tetragonal Al$_2$SnS$_4$ (space group I4) | r2SCAN+rVV10 | magnetic moment: 0.00 μ_B/atom